{"compound": "Sn3Ge2Si", "space_group": "I-4m2", "method": "SevenNet-0 (machine-learned potential)", "B0 [GPa]": 50}
{"compound": "Ti3MoRu2", "space_group": "Cmmm", "method": "HSE06", "lowest zone-centre optic mode frequency (negative when imaginary) [cm^-1]": 150.0}
{"compound": "MgCuAl", "space_group": "Cmcm", "method": "LDA", "remark": "doubtful: it includes the strain energy of another functional's geometry", "formation enthalpy [eV atom⁻¹]": -0.15}
{"compound": "K2ZnSnBi2", "space_group": "P3m1", "method": "TASK", "remark": "doubtful: so small a gap may close between the k-points", "calculated band gap [eV]": 0.06}
{"compound": "Ba2CeRuO6", "space_group": "Fm-3m", "method": "MGGAC", "electronic density of states near the Fermi level (within about 0.2 eV) [states/eV per atom]": 0.411, "degree of spin polarisation around EF [%]": -99.99, "maximum site-projected spin moment [μB]": 1.546}
{"compound": "Be2SSe", "space_group": "P-4m2", "system": "at 2 GPa", "method": "HSE12s", "calculated Eg^dir [eV]": 3.570}
{"compound": "Ag3VO4", "space_group": "Imm2", "method": "HSE06", "calculated band gap [eV]": 0.95}
{"compound": "Ni2CuAl", "space_group": "Pmmm", "method": "GGA-PBEsol", "remark": "without LO-TO splitting", "highest optical phonon frequency at Γ [cm^-1]": 336}
{"compound": "Rb6OTe2", "space_group": "P-3m1", "method": "GGA-PBEsol", "B0 [GPa]": 16}
{"compound": "Ga4AlP2As3", "space_group": "R3m", "method": "HISS", "calculated Eg^dir [eV]": 2.299}
{"compound": "Cd4Hg4S7Se", "space_group": "P3m1", "method": "GGA-PBEsol", "V/N [Å3/atom]": 25.5}
{"compound": "CoRh2Ir", "space_group": "I-4m2", "method": "SevenNet-l3i5 (machine-learned potential)", "remark": "without LO-TO splitting", "highest optical phonon frequency at Γ [cm^-1]": 191}
{"compound": "InGa2AlO6", "space_group": "P1", "method": "MACE-MPA-0 (machine-learned potential)", "B0 [GPa]": 166}
{"compound": "InAl3P2SbAs", "space_group": "Cm", "method": "PBE0", "longitudinal sound velocity vl (polycrystalline) [km/s]": 5.688, "shear sound speed (polycrystalline) [km/s]": 3.205, "Debye temperature (elastic) [K]": 366.5}
{"compound": "Zn2CdC3N6", "space_group": "C2/m", "method": "GGA-PBEsol", "B0 [GPa]": 113}
{"compound": "Nb7Ge", "space_group": "Pm-3", "method": "GGA-PBEsol", "B0 [GPa]": 184}